Computed values

At the DFT-HSE06 level, the Va_Mg^{0} defect (next to 6 Mg and 6 Sc) in Mg5Sc4 (I4/mmm) (27-atom supercell, Sc-rich conditions) (remark: doubtful: it includes the strain energy of another functional's geometry) shows an energy of formation of 1.36 eV. According to DFT-HSE06, the Va_Mg^{0} defect (next to 4 Ga and 8 Mg) in Mg2Ga (R32) (24-atom supercell, Ga-rich conditions) (remark: doubtful: it includes the strain energy of another functional's geometry) has an energy of formation of 0.58 eV. According to DFT-HSE06, a neutral Ca interstitial in Ca3Mg4La (P4/mmm) (32-atom cell, from the pure elements) (remark: doubtful: it includes the strain energy of another functional's geometry) has an energy of formation of 2.33 eV. At the PET-OMat-S (machine-learned potential) level, a neutral Pd-on-P antisite in MgPd3P (P-1) (30-atom cell, from the pure elements) shows an energy of formation of 1.63 eV. According to r2SCAN+D3(BJ), the Va_P^{0} defect (next to 2 Ga and 2 In) in InGa2P2Sb (Cm) (vs. pure elements, 36 atoms/cell) (remark: doubtful) has an energy of formation of 2.97 eV. At the r2SCAN+D4 level, the Va_Rb^{0} defect in Rb2MgCdF6 (Fm-3m) (vs. pure elements, 30 atoms/cell) (remark: doubtful: it includes the strain energy of another functional's geometry) shows an energy of formation of 7.27 eV. At the DFT-r2SCAN level, a neutral Zn vacancy (site 2 of 2) in Rb2Zn3O4 (C2/c) (36-atom cell, from the pure elements) shows an energy of formation of 5.28 eV. According to DFT (LDA), the Va_Ti^{0} defect in K2Ag2TiSe4 (C222) (vs. pure elements, 36 atoms/cell) (remark: doubtful: it includes the strain energy of another functional's geometry) has an energy of formation of 6.80 eV. According to MACE-MPA-0 (machine-learned potential), the Va_Hg^{0} defect in Tl2HgSiTe4 (I-42m) (vs. pure elements, 32 atoms/cell) has an energy of formation of 0.99 eV. At the DFT-PBEsol level, the Va_Nb^{0} defect in Ti2TaNbC4 (Pmmm) (vs. pure elements, 32 atoms/cell) shows an energy of formation of 6.83 eV. According to DFT-PBEsol, the Zn_i^{0} defect in SrZnSbF (P4/nmm) (vs. pure elements, 32 atoms/cell) has an energy of formation of 2.14 eV. At the rev-vdW-DF2 level, the Va_Ba^{0} defect in BaPtAl2 (R3m) (vs. pure elements, 32 atoms/cell) (remark: doubtful: it includes the strain energy of another functional's geometry) shows an energy of formation of 2.31 eV. At the rVV10 level, the S_Se^{0} defect (site 2 of 5) in W3Mo2S5Se5 (Cm) (vs. pure elements, 30 atoms/cell) shows an energy of formation of -0.54 eV. At the rev-vdW-DF2 level, the W_i^{0} defect in W2SSe3 (Imm2) (vs. pure elements, 24 atoms/cell) (remark: doubtful: it includes the strain energy of another functional's geometry) shows an energy of formation of 4.44 eV. According to DFT-PBEsol, the Va_Rh^{0} defect (site 3 of 4) in Ti2Rh9Zn (P4/mmm) (vs. pure elements, 48 atoms/cell) has an energy of formation of 2.44 eV. At the MS-PBEl level, the As_B^{0} defect (site 2 of 2) in Ga4B2As5Sb (P3m1) (vs. pure elements, 36 atoms/cell) (remark: doubtful: it includes the strain energy of another functional's geometry) shows an energy of formation of -0.23 eV. At the DFT-HSE06 level, a neutral Si vacancy in CaPt2ZnSi (P4/nmm) (30-atom cell, from the pure elements) (remark: doubtful: it includes the strain energy of another functional's geometry) shows an energy of formation of 1.88 eV. According to rev-vdW-DF2, a neutral S vacancy (next to 2 Sn and 1 Ti) in TiSn2PtS8 (P2/m) (24-atom cell, from the pure elements) (remark: doubtful: it includes the strain energy of another functional's geometry) has an energy of formation of 1.20 eV. According to PET-OMat-S (machine-learned potential), the Va_Co^{0} defect (site 1 of 3) in Co6NiSi7 (C2/m) (vs. pure elements, 28 atoms/cell) has an energy of formation of 0.80 eV. According to r2SCAN-L, the Va_Ga^{0} defect (site 3 of 3) in Ga3Al3NAs5 (Pm) (vs. pure elements, 24 atoms/cell) (remark: doubtful: it includes the strain energy of another functional's geometry) has an energy of formation of 3.22 eV. According to BEEF-vdW, a neutral Zn vacancy (site 2 of 3) in CaMg2Zn9 (C2/m) (36-atom cell, from the pure elements) (remark: doubtful: it includes the strain energy of another functional's geometry) has an energy of formation of 0.17 eV. According to optB86b-vdW, a neutral Cu-on-Al antisite in CuAlGe (F-43m) (24-atom cell, from the pure elements) (remark: doubtful: it includes the strain energy of another functional's geometry) has an energy of formation of 0.39 eV. According to DFT-r2SCAN, the Li_i^{0} defect in Cu2MnSiSe4 (I-42m) (vs. pure elements, 32 atoms/cell) has an energy of formation of -0.01 eV. At the BEEF-vdW level, the Va_Lu^{0} defect in a sheet of LuScS2Br2 (vs. pure elements, 36 atoms/cell) (remark: doubtful: it includes the strain energy of another functional's geometry) shows an energy of formation of 9.17 eV.